Computed values

GGA-PBEsol predicts that Ag1 Bi1 Br5 Cs2 I1 in I4mm, No. 107 (P = 2 GPa) has a directionally averaged hole effective mass (harmonic mean) of 0.291 m_0.

GGA-PBEsol gives the Nb-Ga-Co compound Nb2GaCo3 in P6_3/mmc, No. 194 a calculated bandgap of 0.00 eV.